First-principles data

We ran DFT-PBEsol on monoclinic CuAsSe$_4$ (C2/m) (+1.8% [100]/[010] shear strain) and found that its N(E) within ~0.2 eV of E$_F$ is 0.509 states/eV per atom, its E$_{strain}$ is 0.344 meV atom⁻¹ and its shear stress σ$_s$ is 0.309 GPa. When triclinic MnGe$_2$O$_5$ (P-1) is calculated with SCAN (remark: not the ground state; doubtful: it includes the strain energy of another functional's geometry), the ΔE$_f$ is -1.9 eV/atom. When Ni3In2Se2 (R-3m) (-1% uniaxial strain along [1-100]) is calculated with DFT-PBEsol, the cell volume per atom is 17 A^3/atom. We ran MACE-MPA-0 (machine-learned potential) on tetragonal ScTaCo (P4/nbm) and found that its G$_H$ is 37.04 GPa, its isotropic Young's modulus in the Voigt–Reuss–Hill (VRH) scheme is 101.3 GPa, its single-crystal elastic constant C11 is 196.2 GPa, its single-crystal elastic constant C12 is 116.1 GPa, its single-crystal elastic constant C13 is 94.21 GPa and its single-crystal elastic constant C33 is 162.6 GPa.